First-principles data

copper(I) tetrathiophosphate (space group I$\bar{4}$2m, No. 121) was studied in an optimally tuned hybrid (PBE-based), where its optimally tuned short-range exact-exchange fraction equals 25.2 % and its spread of the Wannier function used for tuning equals 2.65 Å².